Simulation summary

| Formula | Case | Theory | Remark | Result |
|---|---|---|---|---|
| amorphous In-Zn-O with In:Zn = 5:1 | In atom (neighbours O at 2.09, 2.14, 2.19 and 2.30 Å; H at 1.75 Å; nearest metal Zn at 3.22 Å; 1.75 Å from the defect) at an O vacancy holding two H (charge 0; as two H on metals; the missing O was bonded to 3 In; nearest metals In at 2.0 Å, In at 2.3 Å, In at 2.5 Å, Zn at 2.9 Å and In at 3.4 Å) | r2SCAN ΔSCF | not checked against measurements; a learned potential made the glass | core-level In 3d binding-energy shift (relative to its element's mean in the defect-free film) 0.14 eV |
| bilayer of a-SiO$_2$ on top of a-InGaZnO$_4$ | In atom (bonded to 5 O at 2.01 to 2.33 Å; 4.0 Å from the defect's centre; 0.7 Å into the amorphous SiO2 from the interface) at an O vacancy with added N (charge +5; 2.1 Å into the amorphous InGaZnO4 from the interface) in a stack | HSE06 ΔSCF | atoms' shifts narrowly missed their lab check; one small model of the interface; includes a wider rearrangement of the stack; an unsure alignment; atoms move off their sites; the passivant doesn't stay bonded at the defect; includes this model's interface dipole | core-level In 3d binding-energy shift (relative to the mean line inside the amorphous InGaZnO4 without the defect) 2.57 eV |
| amorphous In-Ga-Zn oxide (In:Ga:Zn = 4:1:1) | In atom (neighbours O at 2.01, 2.12, 2.12, 2.27 and 2.31 Å; nearest metal Zn at 3.01 Å; 2.61 Å from the defect) at an O vacancy (charge +2; the missing O was bonded to 3 In and 1 Ga; nearest metals Ga at 2.3 Å, In at 2.6 Å, In at 2.6 Å, In at 2.6 Å and Zn at 2.7 Å) | LAK ΔSCF on r2SCAN geometries | not checked against measurements; a learned potential made the glass; without the cell's charged background, about 0.2 eV higher per unit of positive charge | core-level In 3d binding-energy shift (relative to its element's mean in the defect-free film) 0.67 eV |
| amorphous In-Zn-O with In:Zn = 1:3 | In atom (neighbours O at 2.08, 2.10, 2.17 and 2.27 Å; H at 1.81 Å; nearest metal Zn at 3.22 Å; 1.81 Å from the defect) at an O vacancy holding two H (charge +2; as one H on metal and a hydroxyl; the missing O was bonded to 1 In and 3 Zn; nearest metals In at 1.9 Å, Zn at 2.2 Å, Zn at 2.2 Å, Zn at 2.3 Å and In at 3.3 Å) | HSE06 ΔSCF on r2SCAN geometries | not checked against measurements; a learned potential made the glass; without the cell's charged background, about 0.2 eV higher per unit of positive charge | core-level In 3d binding-energy shift (relative to its element's mean in the defect-free film) 0.34 eV |